DFT results

crystal	space group	functional	result
C3 Si1 V4	P6_3/mmc	r²SCAN	bulk modulus 253 GPa
Ag2 Cs2 Te4 Zr1	C222	r²SCAN	electronic permittivity by r2SCAN 5.70